## wurtzite ZnO (P63mc), Ag on Zn's site, charge -1, no free-carrier scattering, 1e20 defects/cm³, averaged over directions
r2SCAN + T-matrix and Boltzmann transport results
remark: this method missed its lab check on dopants that give free carriers; rough, as an atom is too loosely held to be harmonic
lattice thermal conductivity κ_L at 300 K in the mass-only approximation for defect scattering: 42.6 W/(m K)

## GaInZnO4 (R3m), Hf_In center, ordered host, 1×10²⁰ defects per cm³ in charge state +1, excluding free-carrier scattering
r2SCAN + T-matrix and Boltzmann transport results
remark: this method missed its lab check on dopants that give free carriers; the defect's scattering is probably a little low; the real, disordered material conducts heat much less well
phonon thermal conductivity parallel to the c-axis at T = 300 K: 15.7 W/(m K)

## zinc-blende GeSi (F-43m), O on Ge's site, ordered model, charge -1, 1 unpaired electron, O relaxed off the site, like an interstitial beside a vacancy, no free-carrier scattering
HSE06 (partly with r2SCAN force constants) + T-matrix and Boltzmann transport results
remark: the same calculation in r2SCAN missed its lab check on dopants that give free carriers; leaves out scattering by the defect's spin or reorientation; rough, as it's largely extrapolated to long waves; from a small supercell, whose images affect the defect strongly; the real, disordered material conducts heat much less well
lattice thermal conductivity at 300 K for a defect concentration of 1 × 10²¹ cm⁻³: 11.1 W/(m K)

## bixbyite In2O3 (Ia-3), Pb_In center, In site with C2 symmetry, charge state +1, free-carrier scattering neglected, defect concentration 1 × 10²⁰ cm⁻³
r2SCAN + T-matrix and Boltzmann transport results
remark: this method missed its lab check on dopants that give free carriers; the defect's scattering is probably a little low
lattice thermal conductivity κ_L at 300 K including only the force-constant perturbation of the defect: 13.3 W/(m K)

## monoclinic ZrO2, As_O center, threefold-coordinated O site, charge state +5, As relaxed off-site into an interstitial–vacancy-like configuration, free-carrier scattering neglected, defect concentration 1×10²⁰ cm⁻³, directionally averaged
HSE06 (partly with r2SCAN force constants) + T-matrix and Boltzmann transport results
remark: the same calculation in r2SCAN missed its lab check on dopants that give free carriers; the defect's scattering is probably a little low; the host's anharmonic force constants fit less well than usual
lattice thermal conductivity κ_L at 300 K including only the force-constant perturbation of the defect: 7.26 W/(m K)

## alpha-Al2O3, Pt_Al center, q = -3, Pt relaxed off-site, no electron–phonon scattering, defect density 1e20 cm⁻³, isotropic average
PBEsol (partly with r2SCAN force constants) + T-matrix and Boltzmann transport results
remark: the same calculation in r2SCAN missed its lab check on dopants that give free carriers; the defect's scattering is probably a little low; may not be converged in the phonon mesh
lattice thermal conductivity κ_L at 300 K including only the force-constant perturbation of the defect: 22.0 W/(m K)

## wurtzite AlN (P63mc), Mo on Al's site, charge -1, 4 unpaired electrons, no free-carrier scattering, averaged over directions
PBEsol (partly with r2SCAN force constants) + T-matrix and Boltzmann transport results
remark: the same calculation in r2SCAN missed its lab check on dopants that give free carriers; the defect's scattering is probably a little low; leaves out scattering by the defect's spin or reorientation; rough, as an atom is too loosely held to be harmonic; rough, as its distortion may be an artifact of one k-point
lattice thermal conductivity at 300 K for a defect concentration of 1 × 10¹⁷ cm⁻³: 311 W/(m K)
k_L (300 K, defect conc. 1e18 cm⁻³): 296 W/(m K)
phonon thermal conductivity at 300 K and a defect density of 1 × 10¹⁹ cm⁻³: 226 W/(m K)
κ_latt(300 K) at a defect concentration of 1×10²⁰ cm⁻³: 95.7 W/(m K)
lattice thermal conductivity at 300 K for a defect concentration of 1 × 10²¹ cm⁻³: 24.1 W/(m K)

## β-Ga2O3, Ba_Ga center, orientational average, q = -1 defects at 1x10^20 cm^-3 on fourfold (tetrahedral) Ga sites, ignoring scattering from mobile carriers
r2SCAN + T-matrix and Boltzmann transport results
remark: this method missed its lab check on dopants that give free carriers
lattice thermal conductivity κ_L at 300 K in the mass-only approximation for defect scattering: 17.2 W/(m K)

## Si, S_Si center, neutral defects at 1e20 cm⁻³
PBEsol (partly with r2SCAN force constants) + T-matrix and Boltzmann transport results
remark: the same calculation in r2SCAN missed its lab check; rough, as its electronic state depends on the k-points; the force constants are rough; sensitive to a small gap between the defect's levels
κ_lat at 300 K with boundary scattering (L = 20 nm): 11.2 W/(m K)
κ_lat at 300 K with boundary scattering (L = 100 nm): 19.3 W/(m K)
κ_lat at 300 K with boundary scattering (L = 1000 nm): 28.2 W/(m K)

## 4H-SiC (P6_3mc), Y_Si center, 4H, Si(k) site, neutral charge state, 1 unpaired electron, defect concentration 1 × 10²⁰ cm⁻³
r2SCAN + T-matrix and Boltzmann transport results
remark: this method missed its lab check; leaves out scattering by the defect's spin or reorientation; rough, as its electronic state depends on the k-points
300 K lattice thermal conductivity k_⊥c: 142 W/(m K)
phonon thermal conductivity parallel to the c-axis at T = 300 K: 127 W/(m K)

## diamond (C), Bi_C center, zero net charge, N↑ − N↓ = 1
r2SCAN + T-matrix and Boltzmann transport results
remark: this method missed its lab check; leaves out scattering by the defect's spin or reorientation; rough, as it's largely extrapolated to long waves
lattice thermal conductivity at 300 K for a defect concentration of 1 × 10²¹ cm⁻³: 62.4 W/(m K)

## zinc-blende AlP (F-43m), Ru_Al center, defects of charge +1, ignoring scattering from mobile carriers
HSE06 (partly with r2SCAN force constants) + T-matrix and Boltzmann transport results
remark: the same calculation in r2SCAN missed its lab check on dopants that give free carriers; the defect's scattering is probably a little low
lattice thermal conductivity at 300 K for a defect concentration of 1 × 10¹⁷ cm⁻³: 105 W/(m K)
k_L (300 K, defect conc. 1e18 cm⁻³): 103 W/(m K)
phonon thermal conductivity at 300 K and a defect density of 1 × 10¹⁹ cm⁻³: 89.1 W/(m K)
κ_latt(300 K) at a defect concentration of 1×10²⁰ cm⁻³: 49.3 W/(m K)
lattice thermal conductivity at 300 K for a defect concentration of 1 × 10²¹ cm⁻³: 17.0 W/(m K)

## GaAs, Mn_i center, defect charge +2, spin moment 5 μ_B, concentration 1·10²⁰ cm⁻³, neglecting scattering by free electrons and holes
HSE06 (partly with r2SCAN force constants) + T-matrix and Boltzmann transport results
remark: the same calculation in r2SCAN missed its lab check on dopants that give free carriers; the defect's scattering is probably a little low; leaves out scattering by the defect's spin or reorientation
κ_lat at 300 K with boundary scattering (L = 20 nm): 5.78 W/(m K)
κ_lat at 300 K with boundary scattering (L = 100 nm): 11.7 W/(m K)
κ_lat at 300 K with boundary scattering (L = 1000 nm): 21.7 W/(m K)

## diamond-cubic Ge (Fd-3m), Cr on Ge's site, neutral, 2 unpaired electrons
HSE06 (partly with r2SCAN force constants) + T-matrix and Boltzmann transport results
remark: the same calculation in r2SCAN missed its lab check; leaves out scattering by the defect's spin or reorientation; from a small supercell, whose images affect the defect strongly
lattice thermal conductivity at 300 K for a defect concentration of 1 × 10¹⁷ cm⁻³: 66.4 W/(m K)
k_L (300 K, defect conc. 1e18 cm⁻³): 65.3 W/(m K)
phonon thermal conductivity at 300 K and a defect density of 1 × 10¹⁹ cm⁻³: 58.5 W/(m K)
κ_latt(300 K) at a defect concentration of 1×10²⁰ cm⁻³: 38.4 W/(m K)
lattice thermal conductivity at 300 K for a defect concentration of 1 × 10²¹ cm⁻³: 15.5 W/(m K)

## monoclinic HfO2, Mg_Hf center, orientation-averaged, 1E20 defects/cm3, defect charge +1 e, 1 unpaired e⁻, free-carrier scattering not included
HSE06 (partly with r2SCAN force constants) + T-matrix and Boltzmann transport results
remark: the same calculation in r2SCAN missed its lab check on dopants that give free carriers; the defect's scattering is probably a little low; leaves out scattering by the defect's spin or reorientation; the host's anharmonic force constants fit less well than usual
lattice thermal conductivity κ_L at 300 K including only the force-constant perturbation of the defect: 8.74 W/(m K)

## InAs, Sn_As center, q = +1, 2 unpaired spins, without phonon-carrier scattering
PBEsol (partly with r2SCAN force constants) + T-matrix and Boltzmann transport results
remark: the same calculation in r2SCAN missed its lab check on dopants that give free carriers; the defect's scattering is probably a little low; leaves out scattering by the defect's spin or reorientation; rough, as its electronic state depends on the k-points; the host's gap nearly or wholly closes in this functional
lattice thermal conductivity at 300 K for a defect concentration of 1 × 10¹⁷ cm⁻³: 20.8 W/(m K)
k_L (300 K, defect conc. 1e18 cm⁻³): 20.4 W/(m K)
phonon thermal conductivity at 300 K and a defect density of 1 × 10¹⁹ cm⁻³: 17.8 W/(m K)
κ_latt(300 K) at a defect concentration of 1×10²⁰ cm⁻³: 11.1 W/(m K)
lattice thermal conductivity at 300 K for a defect concentration of 1 × 10²¹ cm⁻³: 5.13 W/(m K)

## ZnTe, H_i center, q = -1, n_def = 1 × 10²⁰ cm⁻³, no scattering by free carriers
PBEsol (partly with r2SCAN force constants) + T-matrix and Boltzmann transport results
remark: the same calculation in r2SCAN missed its lab check on dopants that give free carriers; the defect's scattering is probably a little low; rough, as an atom is too loosely held to be harmonic
phonon thermal conductivity at 300 K including only the defect's force-constant perturbation and not its mass: 7.54 W/(m K)

## InP, C_In center, charge state -1, off-center C, free-carrier scattering neglected
PBEsol (partly with r2SCAN force constants) + T-matrix and Boltzmann transport results
remark: the same calculation in r2SCAN missed its lab check on dopants that give free carriers; the defect's scattering is probably a little low; rough, as its electronic state depends on the k-points; the force constants are rough
lattice thermal conductivity at 300 K for a defect concentration of 1 × 10¹⁷ cm⁻³: 50.8 W/(m K)
k_L (300 K, defect conc. 1e18 cm⁻³): 47.8 W/(m K)
phonon thermal conductivity at 300 K and a defect density of 1 × 10¹⁹ cm⁻³: 34.0 W/(m K)
κ_latt(300 K) at a defect concentration of 1×10²⁰ cm⁻³: 16.0 W/(m K)
lattice thermal conductivity at 300 K for a defect concentration of 1 × 10²¹ cm⁻³: 6.63 W/(m K)

## InN, Si_In center, q = +1, w/o free-carrier scattering, directional avg.
r2SCAN + T-matrix and Boltzmann transport results
remark: this method missed its lab check on dopants that give free carriers; the defect's scattering is probably a little low
lattice thermal conductivity at 300 K for a defect concentration of 1 × 10¹⁷ cm⁻³: 117 W/(m K)
k_L (300 K, defect conc. 1e18 cm⁻³): 115 W/(m K)
phonon thermal conductivity at 300 K and a defect density of 1 × 10¹⁹ cm⁻³: 100 W/(m K)
κ_latt(300 K) at a defect concentration of 1×10²⁰ cm⁻³: 60.0 W/(m K)
lattice thermal conductivity at 300 K for a defect concentration of 1 × 10²¹ cm⁻³: 22.5 W/(m K)

## beta-Si3N4 (P6_3/m), vanadium replacing Si, q = +1, defect density 1×10²⁰ cm⁻³, without phonon-carrier scattering, orientational average
r2SCAN + T-matrix and Boltzmann transport results
remark: this method missed its lab check on dopants that give free carriers; the defect's scattering is probably a little low; this method makes the pure crystal's conductivity far too high
κ_lat at 300 K with boundary scattering (L = 20 nm): 19.7 W/(m K)
κ_lat at 300 K with boundary scattering (L = 100 nm): 41.6 W/(m K)
κ_lat at 300 K with boundary scattering (L = 1000 nm): 79.0 W/(m K)

## GaN, As_i center, q = +3, w/o free-carrier scattering, directional avg.
HSE06 (partly with r2SCAN force constants) + T-matrix and Boltzmann transport results
remark: the same calculation in r2SCAN missed its lab check on dopants that give free carriers; the defect's scattering is probably a little low; rough, as it's largely extrapolated to long waves
lattice thermal conductivity at 300 K for a defect concentration of 1 × 10²¹ cm⁻³: 32.3 W/(m K)

## rutile GeO2 (P4_2/mnm), vacancy on the O sublattice, neutral defects at 1e20 cm⁻³
r2SCAN + T-matrix and Boltzmann transport results
remark: this method missed its lab check; a lower structure may have been missed; this charge state may not be the stable one
300 K lattice thermal conductivity k_⊥c: 30.6 W/(m K)
phonon thermal conductivity parallel to the c-axis at T = 300 K: 49.9 W/(m K)

## MgO, Bi_Mg center, q = +3, n_def = 1 × 10²⁰ cm⁻³, no scattering by free carriers
HSE06 (partly with r2SCAN force constants) + T-matrix and Boltzmann transport results
remark: the same calculation in r2SCAN missed its lab check on dopants that give free carriers
lattice thermal conductivity κ_L at 300 K in the mass-only approximation for defect scattering: 41.7 W/(m K)

## AlSb, Ge_Al center, net charge -1, off-centre Ge in the optimised geometry, akin to an interstitial with an adjacent vacancy, scattering by mobile carriers omitted
PBEsol (partly with r2SCAN force constants) + T-matrix and Boltzmann transport results
remark: the same calculation in r2SCAN missed its lab check on dopants that give free carriers; the defect's scattering is probably a little low; from a small supercell, whose images affect the defect strongly
lattice thermal conductivity at 300 K for a defect concentration of 1 × 10¹⁷ cm⁻³: 40.6 W/(m K)
k_L (300 K, defect conc. 1e18 cm⁻³): 39.1 W/(m K)
phonon thermal conductivity at 300 K and a defect density of 1 × 10¹⁹ cm⁻³: 30.7 W/(m K)
κ_latt(300 K) at a defect concentration of 1×10²⁰ cm⁻³: 15.2 W/(m K)
lattice thermal conductivity at 300 K for a defect concentration of 1 × 10²¹ cm⁻³: 5.85 W/(m K)

## rutile SnO2 (P4_2/mnm), Co_Sn center, charge q = 0, spin moment 1 μ_B, n_def = 1×10²⁰ cm⁻³, orientationally averaged
HSE06 (partly with r2SCAN force constants) + T-matrix and Boltzmann transport results
remark: the same calculation in r2SCAN missed its lab check; leaves out scattering by the defect's spin or reorientation
lattice thermal conductivity κ_L at 300 K in the mass-only approximation for defect scattering: 43.6 W/(m K)
lattice thermal conductivity κ_L at 300 K including only the force-constant perturbation of the defect: 41.7 W/(m K)